Simulation summary

According to r2SCAN, fluorite AuAl2(110) with a flat, clean surface (153 Å² surface cell) (remark: not checked against measurements; the bare face reconstructs in this cell) has a fraction of reflected electrons with conserved in-plane wavevector of 0.93 and a R_inter (fraction of electrons reflected into another band) of 0.15.

At the r2SCAN+rVV10 on r2SCAN geometries level, (110) cleavage of titanium(IV) oxide (TiO2) [P42/mnm, tetragonal] (rutile-type structure, cut between atomic planes 0.71 Å apart, with O outermost on both sides) (remark: not checked against measurements) shows an ideal work of separation W_sep to create two unrelaxed surfaces of 3.75 J/m2 and a rigid-block cohesive strength estimated at the separation of maximum traction in r2SCAN of 27.6 GPa.

At the HSE06 on r2SCAN geometries level, an O atom (bonded to 2 In and 2 Ga at 1.97 to 2.28 Å) in amorphous In-Ga oxide (In:Ga = 1:2) (defect-free, quenched sample 1) (remark: such values missed their lab check; a learned potential made the glass) shows a ¹⁷O quadrupole coupling constant (C_Q) of 1.60 MHz.

At the r2SCAN with HSE06 band edges level, interstitial sodium in β-trisilicon tetranitride [P63/m, hexagonal] (in the growth that favours it most, with chemical potentials relative to the elements of -0.57 eV for Na) (remark: a lower state may be missing; not checked against measurements) shows a defect formation energy of the +1 charge state for E_F at the valence band edge of -2.10 eV and a midgap formation energy of 0.78 eV.